Calculated properties

## Ag5Cu3 in P2/m, under biaxial strain of +1.6% in the (001) plane
PET-OMAD-S (machine-learned potential) results
strain energy per atom: 2.701 meV atom⁻¹
mean in-plane stress (negative in compression): 1.721 GPa

## Ba2La2O5 in P4/mmm
HSE06 results
theoretical lowest direct band-gap energy E_dir: 3.331 eV

## CdMn2O4 (cadmium manganite) in Imma
PET-OMat-S (machine-learned potential) results
wavenumber of the lowest-lying optical phonon at the Brillouin zone centre (negative if imaginary): 71.40 1/cm

## C14H18Au2Cl4N2 in C2/m, +0.75% biaxial strain in the (001) plane
r2SCAN+D3(BJ) results
strain energy per atom: 0.113 meV atom⁻¹
mean in-plane stress (negative in compression): 0.230 GPa